Simulation summary

At the r2SCAN level, monoclinic Sc2Hf4AsP [C2/m] (superlattice period 2 + 2) shows a mean distance from As to its 9 nearest neighbours of 2.824 Å and a mean distance from P to its 9 nearest neighbours of 2.774 Å.